We ran PBE on O substituting for N (next to 2 Nb and 4 Ti) in Ti2Nb2CN3 (space group I4/mmm) (1 in 12) (remark: doubtful: it includes the strain energy of another functional's geometry) and found that its substitution energy E_sub is -1.48 eV.